DFT results

r²SCAN on r²SCAN+rVV10 geometries predicts that a surface O atom (bonded to Si, and to Mo of the adsorbate; 0.3 Å below the adsorbate-free surface's top heavy atom) beside the adsorbed product of the step O-MoCl3(OH)* + H2O → O-MoCl2(OH)2* + HCl (earlier: MoCl5 binds at O-H and loses Cl as HCl, then H2O replaces the grafted group's Cl with OH, releasing HCl) on α-cristobalite SiO2(101) slab with single (Q3) silanols at a coverage of 4.9 nm⁻² (coverage 0.61 per nm²) (remark: the product may have lower forms) has a net Bader charge of the oxygen atom in the ground state of -1.28 e and a final-state Bader charge of O, including the core-hole charge of -0.79 e.
r²SCAN on r²SCAN+rVV10 geometries predicts that a surface O atom (bonded to 3 Hf, and to Al of the adsorbate; 1.3 Å below the adsorbate-free surface's top heavy atom) beside intact adsorbed AlMe3 on hydroxylated monoclinic HfO2(-111) surface (2.3 terminal OH/nm², 2.3 bridging OH/nm²) (coverage 0.76 per nm²) has a net Bader charge of the oxygen atom in the ground state of -1.46 e and a final-state Bader charge of O, including the core-hole charge of -0.88 e.